Calculated properties

NiVZr (Cmcm)
functional: DFT-PBE
volume per atom: 15.4 A^3/atom

Ag4CeMg4Ni (P4/m)
functional: DFT-r2SCAN
volume per atom: 18.8 A^3/atom